Simulation summary

* wurtzite AlN, Be–Sc complex (Be_{Al}–Sc_{Al}), C1 geometry, q = +1: HSE06 at r2SCAN's lattice mean distance from Be to 3 N neighbours (for the defect's Be, 72-site cell, one k-point) 1.687 Å